- NiRhPd14 [No. 38]: r²SCAN volume 14.8 Å3/atom
- K2Tl2PtO6 [No. 12]: r²SCAN energy offset between the first and second valence bands 0.02 eV